First-principles data

When an O atom (neighbours Zn at 1.96 Å (which has 4 O), Zn at 1.98 Å (4 O), In at 2.19 Å (6 O), In at 2.22 Å (4 O); 2.51 Å from the defect) at an O vacancy (charge 0; the missing O was bonded to 2 In and 1 Zn; nearest metals In at 1.6 Å, In at 1.7 Å, Zn at 2.2 Å, Ga at 3.2 Å and Zn at 3.3 Å) in amorphous InGaZnO4 of low density (5.24 g/cm³) is calculated with LAK ΔSCF on r²SCAN geometries (remark: not checked against measurements; a learned potential made the glass), the core-level O 1s binding-energy shift (relative to its element's mean in the defect-free film) is -0.25 eV.